Measurements on Si3N4 (amorphous) find an electron affinity of 2 eV.
Task: estimate the PBE result for the (0001) surface plane of β-Si3N4 (7.3 Å film).
Answer: electron affinity χ 3.91 eV

Task: estimate the PBEsol result for the (100) surface plane of TiO2-II (9.1 Å film).
Answer: avg. NN distance rNN 1.835 Å, extent of the slab's atomic coordinates along the surface normal 8.846 Å and shortest interatomic distance d_min 1.767 Å

Q: What does PBE0@PBE give for a nanosheet of MoSeTe [P-3m1] (1 layer) (remark: doubtful)?
A: The ionization potential is 6.00 eV.

Q: What does LDA give for a nanosheet of GeCr2SiSe6?
A: The net magnetic moment μ is 0.60 μ_B/atom.

When InAs (F-43m) is measured, the formation enthalpy is -58.6 kJ/mol (298 K).
Task: estimate the r2SCAN result for WZ InAs.
Answer: E_f -0.39 eV/atom

Task: estimate the r2SCAN result for a vanadium atom occupying a molybdenum lattice site in WMoO6 [P4cc] (1 in 4).
Answer: largest local magnetic moment (spin contribution) 0.157 Bohr magnetons

Q: What does r2SCAN+D3(BJ) give for a chlorine atom occupying a sulfur lattice site in Ga2SeS [P-6m2] (1 in 8) (remark: doubtful: the moment doesn't fit the electron count, so bands are partly filled on this k-mesh)?
A: The total magnetic moment per cell is 0.778 Bohr magnetons and the largest local magnetic moment (spin contribution) is 0.061 Bohr magnetons.

Task: estimate the WC result for a thin film exposing the (110) face of GaN (about 8 Å thick, with In for the outermost Ga) (remark: doubtful: the gap is so narrow that the bands may be crossed or inverted).
Answer: calculated direct band gap 0.024 eV

Q: What does PBEsol give for the (010) surface of Al2InGaTe3Se [Immm] (11.7 Å film)?
A: The surface energy σ is 0.29 J/m^2.

Q: What does PBE give for the (100) surface plane of MgCd4Te5 [Imm2] (4.7 Å film)?
A: The avg. NN distance rNN is 2.777 Å, the extent of the slab's atomic coordinates along the surface normal is 2.891 Å and the shortest interatomic distance d_min is 2.745 Å.

Q: What does PBEsol give for the (11-20) surface plane of BaSi2 [P6/mmm] (10.2 Å film)?
A: The mean density of states in a window of roughly ±0.2 eV centred on EF is 0.331 states/eV per atom.

Task: estimate the LDA result for FeMn [Pm-3m].
Answer: E_f 0.09 eV/atom